Computed values

* In2Al3P5 (Imm2, orthorhombic), (100) plane strained biaxially by -1%: DFT (PBEsol) unit-cell edge length a 4.005 Å, b-axis lattice constant 19.72 Å, unit-cell parameter c 5.564 Å, calculated density 3.517 g/cm³, average nearest-neighbor distance ⟨d_NN⟩ 2.381 Å, minimum first-shell distance around P 2.340 Å